Computed values

SevenNet-l3i5 (machine-learned potential) run on CaLa₂ZrO₆ in R3, point defect Ce_{La} (site 2 of 2), 1-in-6 replacement finished: ΔE_sub = 0.63 eV
DFT (r2SCAN) run on AgCd₂AlO₄ in I4̄2m, point defect Zn_{Cd}, 1-in-8 replacement finished: a = 5.085 Å, lattice parameter c = 8.649 Å, doped-site bond distance d_avg, averaged over the 4 nearest neighbours = 1.981 Å, volume change per atom = -2.406 %
DFT (PBEsol) run on HfTi₂N(100) surface in Cmmm, 11.4 Å slab finished: electronic density of states near the Fermi level (within about 0.2 eV) = 0.766 states/eV per atom
DFT (r2SCAN) run on WSi₂C₃ in Imm2 finished: electronic density of states near the Fermi level (within about 0.2 eV) = 0.373 states/eV per atom